At the ωB97M-V//ωB97X-D3(BJ) level, the gas-phase dissociation InMe2(dmae)⁺ → InMe2⁺ + dmae (dmae: 2-dimethylaminoethoxo) (remark: not checked against measurements) shows a dissociation energy at 0 K of 2.10 eV.

At the ωB97M-V//ωB97X-D3(BJ) level, the gas-phase dissociation EtNH2⁺ → NH2CH2CH2⁺ (rearranged) + H (parent molecule: ethylamine) (remark: not checked against measurements) shows a dissociation energy at 0 K of 0.75 eV.

At the ωB97M-V//ωB97X-D3(BJ) level, the gas-phase dissociation TeCl(SMe)⁺ → TeCl⁺ + SMe (remark: not checked against measurements) shows a dissociation energy at 0 K of 2.71 eV.

At the ωB97M-V//ωB97X-D3(BJ) level, the gas-phase fragmentation of BiI⁺ to I⁺ and neutral Bi (remark: not checked against measurements) shows a dissociation energy at 0 K of 4.55 eV.

According to ωB97M-V//ωB97X-D3(BJ), the gas-phase dissociation TiF4(thf)⁺ (in loosely held pieces) → TiF3(thf) + F⁺ (thf: tetrahydrofuran) (remark: not checked against measurements) has a dissociation energy at 0 K of 12.93 eV.

According to ωB97M-V//ωB97X-D3(BJ), the gas-phase dissociation Si(O)Me⁺ → SiMe + O⁺ (remark: not checked against measurements) has a dissociation energy at 0 K of 11.77 eV.

At the ωB97M-V//ωB97X-D3(BJ) level, the fragmentation of gaseous SiHBr₂I⁺ to SiHBrI⁺ and a neutral Br atom (remark: not checked against measurements) shows a dissociation energy at 0 K of 1.57 eV.

According to ωB97M-V//ωB97X-D3(BJ), loss of SH from gas-phase SiF(SH)⁺ to form SiF⁺ (remark: not checked against measurements) has a dissociation energy at 0 K of 1.55 eV.

According to ωB97M-V//ωB97X-D3(BJ), the I⁻ + SiFClBr dissociation channel of isolated SiFClBrI⁻ (remark: not checked against measurements) has a dissociation energy at 0 K of 1.45 eV.

According to ωB97M-V//ωB97X-D3(BJ), the gas-phase dissociation Hf(NH2)(NMe2)⁺ → Hf(NMe2) + NH2⁺ (remark: not checked against measurements) has a dissociation energy at 0 K of 9.40 eV.

According to ωB97M-V//ωB97X-D3(BJ), the gas-phase dissociation CuCp(N2)⁺ → Cu(N2) + Cp⁺ (remark: not checked against measurements; a structure keeps a stray imaginary mode; a ligand is only loosely held, with no true bond) has a dissociation energy at 0 K of 4.11 eV.

According to ωB97M-V//ωB97X-D3(BJ), the F⁻ + SiHClI dissociation channel of isolated SiHFClI⁻ (remark: not checked against measurements) has a dissociation energy at 0 K of 3.93 eV.

According to ωB97M-V//ωB97X-D3(BJ), the gas-phase dissociation PO2Cl⁺ → PO2 + Cl⁺ (remark: not checked against measurements) has a dissociation energy at 0 K of 4.43 eV.

At the ωB97M-V//ωB97X-D3(BJ) level, the gas-phase dissociation BCl(OMe)⁺ → B(OMe)⁺ + Cl (remark: not checked against measurements) shows a dissociation energy at 0 K of 5.65 eV.

According to ωB97M-V//ωB97X-D3(BJ), the gas-phase dissociation ZnEt(CF3)⁺ → Zn(CF3) + C2H5⁺ (remark: not checked against measurements) has a dissociation energy at 0 K of 1.69 eV.

At the ωB97M-V//ωB97X-D3(BJ) level, the gas-phase dissociation Cu(NH2)2⁺ (rearranged) → Cu(NH2) + NH2⁺ (remark: not checked against measurements; the double hybrid and the other functionals disagree) shows a dissociation energy at 0 K of 6.14 eV.

According to ωB97M-V//ωB97X-D3(BJ), the gas-phase dissociation Zn(OH)(Me-amd)⁺ → Zn(Me-amd) + OH⁺ (Me-amd: N,N'-dimethylacetamidinato) (remark: not checked against measurements) has a dissociation energy at 0 K of 9.60 eV.

According to ωB97M-V//ωB97X-D3(BJ), the gas-phase dissociation PH(NMe2)⁺ → P(NMe2) + H⁺ (remark: not checked against measurements) has a dissociation energy at 0 K of 9.91 eV.

At the ωB97M-V//ωB97X-D3(BJ) level, the fragmentation of gaseous SiFBr₃⁺ to SiFBr₂⁺ and a neutral Br atom (remark: not checked against measurements) shows a dissociation energy at 0 K of 1.17 eV.

At the ωB97M-V//ωB97X-D3(BJ) level, the gas-phase dissociation AlH(NHtBu)⁻ → Al(NHtBu) + H⁻ (remark: not checked against measurements) shows a dissociation energy at 0 K of 1.97 eV.

At the ωB97M-V//ωB97X-D3(BJ) level, the I⁻ + SiHF dissociation channel of isolated SiHFI⁻ (remark: not checked against measurements) shows a dissociation energy at 0 K of 1.25 eV.

According to ωB97M-V//ωB97X-D3(BJ), the gas-phase dissociation SeOCl⁻ → SeO⁻ + Cl (remark: not checked against measurements; a ground state's spin is unsure) has a dissociation energy at 0 K of 2.97 eV.

According to ωB97M-V//ωB97X-D3(BJ), the gas-phase dissociation FeBr2(CO)⁻ → FeBr(CO) + Br⁻ (remark: not checked against measurements) has a dissociation energy at 0 K of 2.24 eV.

At the ωB97M-V//ωB97X-D3(BJ) level, the gas-phase dissociation Ni(CO)3(NMe3)⁻ (in loosely held pieces) → Ni(CO)3⁻ + NMe3 (remark: not checked against measurements) shows a dissociation energy at 0 K of 0.18 eV.

At the ωB97M-V//ωB97X-D3(BJ) level, loss of NH₂ from gas-phase Al(NH₂)₂⁺ to form Al(NH₂)⁺ (remark: not checked against measurements) shows a dissociation energy at 0 K of 4.48 eV.

At the ωB97M-V//ωB97X-D3(BJ) level, the gas-phase dissociation SiEt(OMe)⁻ → Si(OMe)⁻ + C2H5 (remark: not checked against measurements) shows a dissociation energy at 0 K of 2.73 eV.

At the ωB97M-V//ωB97X-D3(BJ) level, the gas-phase dissociation GeH(NMe2)2⁺ → GeH(NMe2)⁺ + NMe2 (remark: not checked against measurements) shows a dissociation energy at 0 K of 3.68 eV.

At the ωB97M-V//ωB97X-D3(BJ) level, the breakup of the free negative ion SiBr₂I⁻ into SiBr₂⁻ and I fragments (remark: not checked against measurements) shows a dissociation energy at 0 K of 3.16 eV.

At the ωB97M-V//ωB97X-D3(BJ) level, the gas-phase dissociation InMeBr⁻ → InMe⁻ + Br (remark: not checked against measurements) shows a dissociation energy at 0 K of 4.26 eV.

At the ωB97M-V//ωB97X-D3(BJ) level, gas-phase fragmentation of the WF₄(NH₂)⁻ anion to WF₄⁻ and neutral NH₂ (remark: not checked against measurements) shows a dissociation energy at 0 K of 3.09 eV.

At the ωB97M-V//ωB97X-D3(BJ) level, the gas-phase dissociation AlCl3(py)⁺ → AlCl2(py) + Cl⁺ (py: pyridine) (remark: not checked against measurements) shows a dissociation energy at 0 K of 8.67 eV.

According to ωB97M-V//ωB97X-D3(BJ), the Cl⁻ + SiBr₂ dissociation channel of isolated SiClBr₂⁻ (remark: not checked against measurements) has a dissociation energy at 0 K of 2.32 eV.